1. K2TiBr4I2 (space group C2/m), at 6 GPa: r²SCAN (remark: doubtful: two programs disagree under PBEsol) median of the optical transition energies 3.870 eV